| formula | space group | case | method | remark | result |
|---|---|---|---|---|---|
| Ti5NbN6 | C2/m | neutral C interstitial, 36-atom cell, from the pure elements | r2SCAN | doubtful: it includes the strain energy of another functional's geometry | ΔE$_f$ 5.71 eV |
| HgZnS2 | P3m1 | In substituting for Hg (site 1 of 2), 1 in 8 | PBE+D4 | doubtful: it includes the strain energy of another functional's geometry | energy of substitution -0.52 eV |